First-principles data

formula & system & theory & F height above the topmost atoms of the clean surface [Å] & r(F–nearest Sc) [Å] & distance from F to its nearest F neighbor in the adlayer [Å] & AIM atomic charge q_F [e] \\
\hline
Sc-terminated ScSi(010) with F at the transition state for inward diffusion & axes c < a < b, the most weakly bound atom of an adsorbed layer of 5.2 F atoms/nm² (3 per cell), with the others left on the surface, between its most stable site up to 2.15 Å deep and that 2.15 to 4.3 Å deep & rev-vdW-DF2 & -0.70 & 1.93 & 3.82 & -0.85 \\